Simulation summary

HSE06 hybrid DFT predicts that Ag7Cu (Cmmm) has an average DOS within approximately ±0.2 eV of the Fermi level of 0.221 states/eV per atom.
MN12-SX gives NbTaI₆Br₂ (C2, #5) (under uniaxial strain of +0.75% in the [010] direction) a calculated E_gap of 1.13 eV.
MACE-MPA-0 (machine-learned potential) predicts that CaRuFeP2 (I-4m2) has an elastic stiffness coefficient c44 of 58.09 GPa, a polycrystalline Poisson's ratio ν (Hill average) of 0.196, an aggregate compressional wave velocity VP of 5.547 km s⁻¹, a transverse sound velocity vt of the polycrystalline aggregate of 3.412 km s⁻¹ and a θD from elastic constants of 448.0 K.
PET-MAD-S 1.6 (machine-learned potential) gives Hf3TiCr2Si4 (Amm2) a cell volume per atom of 15.5 Å³ per atom.
GAM predicts that ZrHfSr₂P₄ (P1̄, #2) has a calculated E_gap of 0.00 eV.
DFT-LDA predicts that Sn4C2AsSe (P-6m2) has an average DOS within approximately ±0.2 eV of the Fermi level of 0.260 states/eV per atom.
sX-LDA predicts that NiCs₂BrCl₅ (I4mm, #107) (-1.2% (001) biaxial strain) has an electron effective mass m* of 1.08 m0.
r2SCAN meta-GGA gives Sn₂Sb₂O₇ (C2/m, #12) an average nearest-neighbor distance at the 4-coordinate Sb site of 2.008 angstrom.
HSE06 hybrid DFT predicts that Cs2MgPbP2 (P-4m2) has a calculated E_gap of 0.00 eV.
G0W0+BSE predicts that POCl₃ (Pmn2₁, #31) (pressure: 3 GPa) has a median optical excitation energy of 12.84 eV.
SCAN+rVV10 predicts that Co₂La₂Mg (Cmmm, #65) (spin-polarized, FM) has a calculated E_gap of 0.00 eV.
DFT (PBEsol) gives Cd₄Pb₂SSe₅ (P3m1, #156) an electron effective mass m* of 0.19 m0.
r2SCAN meta-GGA predicts that stannite Cu2CdSnSe4 (I-42m) (+2.25% shear strain between [100] and [001]) has an elastic strain energy of 1.147 meV/atom and a tangential stress of 0.673 GPa.
RPA@r²SCAN gives Ti₂TaSiC₄ (P3m1, #156) a ΔHf of -0.10 eV atom⁻¹.
vdW-DF gives TaSiC₂ (Pmm2, #25) (fixed GeSiC₂ cell) an average DOS within approximately ±0.2 eV of the Fermi level of 0.242 states/eV per atom and a mean Fermi velocity ⟨vF⟩ of 5.774 10⁵ m/s.
mBEEF predicts that Ti₃SiC₄ (P6̄m2, #187) has an average DOS within approximately ±0.2 eV of the Fermi level of 0.155 states/eV per atom.
EV93 gives Nb₂BaO₆ (Pmma, #51) (+1.6% (010) biaxial strain) (remark: doubtful: the result may have an error that comes from the set-up or the analysis) an electron effective mass m* of 0.66 m0.
DFT (PBEsol) predicts that Zn2Si2P3Sb (C2) has a min. optical phonon freq. at Γ (imag. as negative) of 81.53 cm⁻¹.
WC gives Cr2Rh2CoNi (Pm) a calculated E_gap of 0.00 eV.
PET-MAD-S 1.6 (machine-learned potential) predicts that Ti₆Ta (I4/mmm, #139) has a ΔHf of 0.11 eV atom⁻¹.
TASK gives Hf2ZrS4Se2 (P-3m1) a calculated E_gap of 0.82 eV.
DFT (PBEsol) gives NiIn₂Co₅ (R3m, #160) (+2% (101̄0) biaxial strain) a (101̄0) out-of-plane strain of -2.244 %.
rMGGAC gives InMnNb (P6₃/mmc, #194) (remark: doubtful) a spin polarization near EF of 6.47 %.
WC gives SnMgSe₂ (P4/mmm, #123) a ΔHf of -0.85 eV atom⁻¹.
vdW-DF3-opt1 predicts that SrCd2Cl6 (C2/m) (remark: doubtful: it includes the strain energy of another functional's geometry) has a ΔHf of -1.68 eV atom⁻¹.
r2SCAN meta-GGA gives SrNa₄CS (P6̄m2, #187) a cell volume per atom of 23.4 Å³ per atom.
r2SCAN meta-GGA gives LaPS (Pnma, #62) a hole eff. mass (directional harmonic avg.) of 2.043 m0.
r2SCAN meta-GGA predicts that NbTi₃CN₃ (Amm2, #38) has a ΔHf of -1.57 eV atom⁻¹.
optB88-vdW predicts that Au₂TaNb₂ (I4/mmm, #139) (fixed Nb₂VAu₂ cell) has an average DOS within approximately ±0.2 eV of the Fermi level of 0.689 states/eV per atom.
PET-MAD-S 1.6 (machine-learned potential) gives PbPt₁₀Ge (Pmmm, #47) (remark: without LO-TO splitting) a highest optical phonon frequency at Γ of 187 cm⁻¹.
r²SCAN+D3(BJ) gives SnHf₂Se₃Te₃ (P3m1, #156) a ΔHf of -0.96 eV atom⁻¹.
PET-OMat-S (machine-learned potential) gives ordered Sr₀.₂₅Ca₀.₇₅S (Cmmm, #65) a ΔHf of -2.15 eV atom⁻¹.